Computed values

## selenium trioxide (SeO<sub>3</sub>) (space group Pnma)
MACE-MPA-0+D3(BJ) (machine-learned potential) results
formation energy from the elements: -0.31 eV atom⁻¹
observed: SeO3 (tetragonal, P-421c): formation enthalpy = -167 kJ/mol